Computed values

We ran HISS+SOC on the (001) surface of Li₉BiSb₂ (lithium bismuth antimonide) (space group Immm) (13.9 Å film) and found that its valence band maximum below the vacuum level is 3.77 eV.
When the ZrSi₂O₆ (001) surface (space group C2/c) (10.2 Å film) is calculated with N12-SX, the valence band maximum below the vacuum level is 7.67 eV.
When the (110) surface of CsLiPbSe₂ (cesium lithium lead selenide) (space group C2/m) (8.6 Å film) is calculated with r²SCAN, the valence band maximum below the vacuum level is 4.02 eV.
When the (100) surface of Hg5Se2Te3 (space group I-4m2) (6.8 Å film) is calculated with GGA-PBEsol, the valence band maximum below the vacuum level is 4.94 eV.